First-principles data

NiPd7B4 in Cm, No. 8 by r2SCAN -> volume per atom 12.4 Å³ per atom
NaAgGa2Se4 in I-42m, No. 121 by LDA -> m_e* 0.08 m₀
Sn2Ge3Se5 in Immm, +3% biaxial strain in the (001) plane by vdW-DF2 -> volume per atom 29.2 Å³ per atom
Nb5Ir in Cmmm, No. 65, at 8 GPa by MACE-MPA-0 (machine-learned potential) -> volume per atom 16.9 Å³ per atom